With transition-state theory on optB88-vdW//r2SCAN+rVV10, we obtain for the reaction MoCl5 → MoCl4* + Cl* at a full inhibitor layer of aniline (bound by aniline + OH* → C6H6N* + H2O; 4.2 per nm²), less one molecule per cell, on non-crystalline HfO2 with 6.7 surface OH groups per square nanometer (10 Pa gas pressure, 1.19 nm² cell) (remark: not checked against measurements; from a constrained structure, not a true saddle; one patch of a glass that a learned potential made; with estimated vibrations) a log10 of the rate constant of the reaction from the adsorbed state in s⁻¹ (400 °C) of 8.3.
Calculations on the reaction [C3H9O3Si]* + HfCp(NMe2)3 → NMe2* + [C3H9O3Si]Hf(C5H5)(NMe2)2* (HfCp(NMe2)3 = (cyclopentadienyl)tris(dimethylamido)hafnium) at a full inhibitor layer of trimethoxy(phenyl)silane (bound by SiPh(OMe)3 → SiC9H13O3* + ½ H2; 1.3 per nm²) on clean (110) surface of tungsten (10 Pa gas pressure, 1.48 nm² cell) with transition-state theory on optB88-vdW//r2SCAN+rVV10 (remark: not checked against measurements; with estimated vibrations) yield a log10 of the rate constant of the reaction from the adsorbed state in s⁻¹ (250 °C) of -15.5.
With transition-state theory on optB88-vdW//r2SCAN+rVV10, we obtain for the reaction Si-H* + Ru(tmm)(CO)3 → Si-Ru(CO)3(tmm·H)* (Ru(tmm)(CO)3 = tricarbonyl(trimethylenemethane)ruthenium) on α-cristobalite SiO2(101) with 4.9 Si-H per nm² (1.63 nm² cell, gas at 10 Pa) (remark: r2SCAN+rVV10 missed its lab check on sticking probabilities; with estimated vibrations) a log10 of the rate constant of the reaction from the adsorbed state in s⁻¹ (250 °C) of -10.3.
With transition-state theory on rev-vdW-DF2//r2SCAN+rVV10, we obtain for the reaction HfCl4 → HfCl3* + Cl* at a full inhibitor layer of hexanethiol (bound by HexSH → C6H13S* + ½ H2; 5.7 per nm²), less one molecule per cell, on clean (0001) surface of ruthenium (10 Pa gas pressure, 1.57 nm² cell) (remark: not checked against measurements; from a constrained structure, not a true saddle; the inhibitors move aside, over an unknown barrier; the top may be a constrained point on the way into the layer; with estimated vibrations) a log10 of the rate constant of the reaction from the adsorbed state in s⁻¹ (250 °C) of 0.0.
With transition-state theory on ωB97M-V//r2SCAN+rVV10, we obtain for the reaction [C4H7O2]* + Ru(EtCp)2 → EtCp* + [C4H7O2]Ru(EtCp) (Ru(EtCp)2 = bis(ethylcyclopentadienyl)ruthenium) at a full inhibitor layer of butanoic acid (bound by nPrCOOH + NH2* → C4H7O2* + NH3; 4.3 per nm²) on amorphous Si3N4 surface with 4.3 NH2 nm⁻² and 4.3 NH nm⁻² (10 Pa gas pressure, 1.16 nm² cell) (remark: not checked against measurements; from a constrained structure, not a true saddle; its edge-sharing tetrahedra may be unusually reactive; one patch of a glass that a learned potential made; the slab has a lower form; with estimated vibrations) a log10 of the rate constant of the reaction from the adsorbed state in s⁻¹ (250 °C) of -67.0.
With transition-state theory on rev-vdW-DF2//r2SCAN+rVV10, we obtain for the reaction O-[C3H9Si]* + Hf(NMe2)4 → O-Hf(NMe2)3* + [C3H9Si]NMe2 (Hf(NMe2)4 = tetrakis(dimethylamido)hafnium) at a full inhibitor layer of (dimethylamino)trimethylsilane (bound by SiMe3(NMe2) + H* → SiC3H9* + C2H7N; 2.7 per nm²), less one molecule per cell, on non-crystalline Al2O3 with 7.2 surface OH groups per square nanometer (10 Pa gas pressure, 1.11 nm² cell) (remark: not checked against measurements; one patch of a glass that a learned potential made; the slab has a lower form; with estimated vibrations) a log10 of the rate constant of the reaction from the adsorbed state in s⁻¹ (250 °C) of -4.2.